Task: estimate the rev-vdW-DF2 result for trigonal Hf3Zr2SSe9 (space group P3m1).
Answer: E_f -1.4 eV/atom

Task: estimate the DFT (PBEsol) result for triclinic In4Hf2GeO12 (space group P1).
Answer: E_f -2.3 eV/atom

Q: What does r2SCAN meta-GGA give for cubic intermetallic TiRhCoCd (space group F-43m)?
A: The E_f is -0.3 eV/atom.

Q: What does HSE06 hybrid DFT give for tetragonal K2SnBrI3 (space group I4mm)?
A: The E_f is -1.2 eV/atom.

Q: What does HSE06 hybrid DFT give for orthorhombic MgCd2Hg2Se5 (magnesium cadmium mercury selenide) (space group C2221)?
A: The E_f is -0.7 eV/atom.

Task: estimate the PET-OMat-S (machine-learned potential) result for orthorhombic Sc2InGaN4 (scandium indium gallium nitride) (space group Ima2).
Answer: E_f -0.9 eV/atom

Q: What does r2SCAN meta-GGA give for TaNi4 (space group R-3m)?
A: The E_f is 0.2 eV/atom.

Task: estimate the r2SCAN meta-GGA result for Zn4STe3 (space group P3m1).
Answer: E_f -0.6 eV/atom

Experiment gives MoS2 (P63/mmc) a formation enthalpy of -65.8 kcal/mol (298 K).
Q: What does BEEF-vdW give for hexagonal MoS2 (molybdenum sulfide) (space group P63mc)?
A: The E_f is -0.6 eV/atom.

Q: What does DFT-LDA give for hexagonal PbSnSeTe (space group P63mc) (remark: doubtful: it includes the strain energy of another functional's geometry)?
A: The E_f is -0.1 eV/atom.

Task: estimate the r2SCAN meta-GGA result for HfTiSe4 (space group Cm) (remark: doubtful: it includes the strain energy of another functional's geometry).
Answer: E_f -1.4 eV/atom

Q: What does DFT (PBEsol) give for monoclinic ordered Sn0.75Ge0.25Te (space group P2/c)?
A: The E_f is -0.2 eV/atom.

Task: estimate the r2SCAN meta-GGA result for Mg2IrRhZn4 (space group Amm2).
Answer: E_f -0.3 eV/atom

Q: What does MACE-MPA-0 (machine-learned potential) give for hexagonal intermetallic PtHg5 (space group P-62m) (remark: doubtful: it relaxed to a cell whose proportions differ from the given one's by over 8%)?
A: The E_f is 0.2 eV/atom.

Q: What does DFT (PBEsol) give for monoclinic intermetallic Fe2PtPd2Ni2 (space group C2/m)?
A: The E_f is -0.1 eV/atom.

Q: What does r2SCAN meta-GGA give for Pb2IrO4 (space group P4/mmm) (remark: doubtful: a missing or small moment may come from starting with too little spin, or none)?
A: The E_f is -0.8 eV/atom.

Q: What does SevenNet-l3i5 (machine-learned potential) give for trigonal BaIrSiO6 (space group P312)?
A: The E_f is -1.9 eV/atom.

Q: What does r2SCAN+D3(BJ) give for Cu2HfTe3 (space group P21/m)?
A: The E_f is -0.5 eV/atom.

Task: estimate the DFT-LDA result for cubic intermetallic PdAl2 (space group Fm-3m).
Answer: E_f -0.7 eV/atom

Q: What does r2SCAN-L give for monoclinic intermetallic CoPd2 (space group C2/m) (spins ferromagnetic) (remark: doubtful: it includes the strain energy of another functional's geometry)?
A: The E_f is 0.0 eV/atom.

Task: estimate the DFT (PBEsol) result for ZnAuAg3 (space group Cm) (Cm order with 56% unlike pairs).
Answer: E_f -0.1 eV/atom

Q: What does DFT (PBEsol) give for triclinic Ag4Ga4S6TeSe (space group P1)?
A: The E_f is -0.5 eV/atom.

Task: estimate the HSE06 hybrid DFT result for monoclinic Ga7N2P2As3 (space group Cm).
Answer: E_f -0.3 eV/atom

Task: estimate the DFT (PBEsol) result for CoPdSi (space group P63/mmc).
Answer: E_f -0.5 eV/atom